DFT results

(110)-oriented silicon with hydrogen surface termination outside the reaction site, band of the wag of AsH2 bonded to Si (one mode per cell) at the reacting site after the step AsH3(g) → AsH2* + H* (at two bonded surface atoms (bare Si and bare Si)), supercell cross-section 1.3 nm² | DFT-PBEsol (remark: not checked against measurements; the product may have lower forms) | infrared band strength per cell for out-of-plane polarisation 2.6 km/mol
m-HfO2(001) between two TaN(001) contacts, Hf atom (bonded to 5 O at 1.94 to 2.17 Å; 2.9 Å into the monoclinic HfO2(001) from the electrode's outer plane) in a stack | r2SCAN ΔSCF (remark: atoms' shifts narrowly missed their lab check; one small model of the interface; the stack has a lower, rebuilt form; a final state screened by an electron from the metal, up to 1 eV under the poorly screened one; the oxide's binding energies are probably too high) | Hf 4f XPS binding energy difference (solid vs. Fermi level minus gas-phase HfF4 vs. vacuum level) -8.76 eV
gaseous PtI, name: platinum monoiodide | CCSD(T)//ωB97X-D3(BJ) (remark: not checked against measurements; includes a large, rough spin-orbit shift; probably a little low, as the bonds to iodine come out too short) | vertical electron affinity 2.40 eV | anion VDE 2.43 eV
self-trapped-hole peroxide state (q = +2) in a-In-Ga-Zn-O with In:Ga:Zn = 4:1:1, on atoms within a few Å of an O site at the top of the valence band, originally bonded to Zn at 2.01 Å, Zn at 2.02 Å, In at 2.13 Å, In at 2.27 Å, Fermi level at the conduction band minimum, against the perfect film | DD-PBE0 (remark: a learned potential made the glass; not checked against measurements, and a related check on crystals missed; one site in one model) | ΔEf (charge +2) 2.83 eV
amorphous Al2O3 with 7.2 OH per 100 Å² of surface, reaction OH* + iPrOH → OiPr* + H2O (iPrOH = isopropanol), simulation cell cross-section 1.11 nm² | HSE06-D3(BJ)//r2SCAN+rVV10 (remark: not checked against measurements; one patch of a glass that a learned potential made; the slab has a lower form) | reaction energy to the adsorbed products, relative to the separated reactants -0.74 eV | E(separated products) − E(separated reactants) -0.15 eV | desorption energy E_des of the gas-phase product 0.59 eV
gaseous YH2(NH2), name: amidodihydridoyttrium | ωB97X-D3(BJ) | Y–H distance (center to ligand) 2.014 Å | Y–N interatomic distance 2.119 Å | angle subtended at Y by two H atoms 122 ° | H-Y-N bond angle 119 °
alpha-quartz SiO2 (space group P3221), C on Si's site next to a vacancy of O, charge -1, spin 1/2, about C1 symmetry, nucleus: Si with 3 O at 1.61 to 1.65 Å and 1 C at 1.87 Å, 1.87 Å from the atom with the most spin | r2SCAN on HSE06 geometries | spin density integrated over the atom's Voronoi cell 0.041 electrons
InGaZnO4 in a low-density amorphous state at 5.24 g/cm³, O atom (bonded to 2 Ga and 2 Zn; to 2 Ga and 1 Zn without the defect; 2.75 Å from the defect) at an O vacancy holding two H (charge +2; as one H on metal and a hydroxyl; the missing O was bonded to 2 In and 2 Zn; nearest metals In at 2.0 Å, In at 2.2 Å, Zn at 2.2 Å, Zn at 2.3 Å and Ga at 3.4 Å) | DFT-r2SCAN (remark: such values missed their lab check; a learned potential made the glass) | electric quadrupole coupling constant C_Q of the O-17 nucleus 3.39 MHz | quadrupolar asymmetry 0.07